When LiTl2CdCl5 [Cmc21] is calculated with r2SCAN+rVV10, the ΔHf is -1.49 eV per atom.
When Cs3PrSm2Se6 [#12] is calculated with r2SCAN+rVV10 (remark: 4f levels left out), the E above hull is 2 meV/atom and the mass per unit volume is 5.39 g cm⁻³.
When Li2SrZrCl8 [#2] is calculated with r2SCAN+rVV10, the V/N is 25.9 Å3/atom.
When V(OH)F [#19] is calculated with r2SCAN+U, the theoretical lowest direct bandgap is 2.52 eV.
We ran r2SCAN+rVV10 on PbSn3Se4 [Cmmm] and found that its 4p-projected electron count per Se site in the occupied bands is 4.5 and its band center ε_4p − EF of occupied Se states is -3.46 eV.
When Rb4Ge(P2S6)2 [#15] is calculated with r2SCAN+rVV10, the 3p-projected electron count per S site in the occupied bands is 4.6 and the occupied S 3p band centre relative to the VBM is -2.05 eV.
We ran DFT-r2SCAN on Sc11Sb3O24 [#1] and found that its theoretical energy band gap is 3.65 eV.
We ran DFT-r2SCAN on the 99Ru Mössbauer spectrum of Sc3RuRh2Si3 [#38] and found that its chemical isomer shift of Ru relative to ruthenium metal is -0.25 mm/s, its ruthenium nuclear quadrupole coupling e²Qq is 0.63 mm/s, its electric field gradient Vzz at Ru is 8.19 ×10²¹ V/m² and its ruthenium electric field gradient (EFG) asymmetry parameter is 0.14.
When Ti4Co2Ge5 [#72] is calculated with DFT-r2SCAN, the ΔHf is -0.46 eV per atom.
We ran DFT-r2SCAN on Ti3NbGe2C2 [P3m1] and found that its theoretical energy band gap is 0.00 eV.
When Ti4V4Mo3 [#12] is calculated with DFT-r2SCAN, the V/N is 15.3 Å3/atom.
When Rb3Ca2F7 [#139] is calculated with r2SCAN + spin-orbit coupling, the valence-band spin splitting Δv is 0.00 meV, the valence-band spin-splitting strength αv is 0.00 eV Å, the conduction-band spin splitting is 0.00 meV and the CB spin-splitting coefficient α is 0.00 eV Å.
We ran r2SCAN+rVV10 on C8H5F [P21/c] and found that its me* (20° from [10−1]) is 2.3 m0, its electron effective mass along [010] is 4.7 m0 and its me* (13° from [101]) is 8.1 m0.
We ran r2SCAN + spin-orbit coupling on TiGeO4 [#65] and found that its valence-band spin splitting Δv is 0.00 meV, its valence-band spin-splitting strength αv is 0.00 eV Å, its conduction-band spin splitting is 0.00 meV and its CB spin-splitting coefficient α is 0.00 eV Å.
We ran r2SCAN+rVV10 on SrSn5Se6 [#12] and found that its elastic constant C46 is 27.5 GPa.
When Ti5Si4 [#62] is calculated with DFT-r2SCAN, the compression modulus is 150 GPa.
We ran DFT-HSE06 on Li4MnIrO6 [C2] and found that its theoretical energy band gap is 1.61 eV.
We ran DFT-r2SCAN on Li2TiTaIr2Ga2 [#115] and found that its Im ε_inter at ħω = 3 eV is 19 and its Im ε_inter at ħω = 5 eV is 17.
We ran r2SCAN+U on CuCo2Fe3(PO4)6 [P1] and found that its m(Cu) is -1.07 μB.
We ran r2SCAN+rVV10 on SrAg2CuCl6 [#1] and found that its mh* (8° from c) is 3.5 m0, its hole effective mass at 9° from the a axis is 7.0 m0 and its hole effective mass at 6° from the normal to the ac plane is 38 m0.
When MgAgZn2 [I-4m2] is calculated with DFT-r2SCAN, the electronic DOS at the Fermi energy is 0.22 per eV per atom.
When Pd2AuAl2 [#36] is calculated with DFT-r2SCAN, the ΔHf is -0.66 eV per atom.
We ran r2SCAN + spin-orbit coupling on indium(III) arsenate [#62] and found that its valence-band spin splitting Δv is 0.00 meV, its valence-band spin-splitting strength αv is 0.00 eV Å, its conduction-band spin splitting is 0.00 meV and its CB spin-splitting coefficient α is 0.00 eV Å.
We ran r2SCAN+rVV10 on TlMgPuBr6 [#163] and found that its E above hull is 58 meV/atom, its cohesion energy is 3.47 eV per atom, its mass per unit volume is 5.10 g cm⁻³ and its SOC-corrected formation energy is -1.571 eV per atom.